Calculated properties

Crystal  Space group  Method  Volume [A^3/atom]
Zr₄AlC₂Sb  P6̄m2, no. 187  r2SCAN  17.7